Calculated properties

- SiCl adsorbed on Mo/Si-terminated tetragonal MoSi2(110): r²SCAN+rVV10//rev-vdW-DF2 (remark: the same calculation in rev-vdW-DF2 missed its lab check) formation energy E_f with respect to gaseous SiH4, HCl and H2 -1.62 eV
- CHNH adsorbate on the Al/Rh-terminated RhAl(110) facet: r²SCAN+rVV10//rev-vdW-DF2 (remark: the same calculation in rev-vdW-DF2 missed its lab check) formation energy E_f with respect to gaseous CH4, NH3 and H2 1.38 eV
- RhO(cod) adsorbed on Rh(211), cod: 1,5-cyclooctadiene: r²SCAN+rVV10//rev-vdW-DF2 (remark: the same calculation in rev-vdW-DF2 missed its lab check; the slab's lower magnetic state isn't used) formation energy relative to Rh(s), CH4(g), H2O(g) and H2(g) 6.78 eV
- Cl interstitial in amorphous In-Zn-O (In:Zn = 5:1), at a site where it relaxes in charge state -1 to a chloride ion with Cl–In bond lengths of 2.57, 2.68 and 2.95 Å, Fermi level at the CBM, relative to ½Cl2: HISS (remark: a learned potential made the glass; not checked against measurements; one site in one model) formation energy in charge state -1 -0.53 eV